HSE06 gives interstitial H near the a-Y₂O₃/a-SiO₂ interface (5.6 Å past interface 2 into the amorphous Y₂O₃, for q = +1 bound to 1 O + 1 Y, for q = -2 bound to 4 Y) (remark: one site in one model; a metastable level; the H stays a proton, with its electrons on the stack's own atoms; this method missed its lab check) a +1/0 CTL referenced to the VBM of amorphous Y₂O₃ of 3.86 eV, an EC − Et (+1/0, a-Y₂O₃) of 1.30 eV, a +1/0 CTL referenced to the VBM of amorphous SiO₂ of 5.53 eV and an EC − Et (+1/0, a-SiO₂) of 1.95 eV.